Simulation summary

BaY2Hf4Se12 in P-31m, element: Se / r2SCAN+rVV10 / Se vacancy formation energy E_vac at the surface 4.18 eV
GaHfSe3 in R-3, element: Se / r2SCAN+rVV10 / Se vacancy formation energy E_vac at the surface 2.65 eV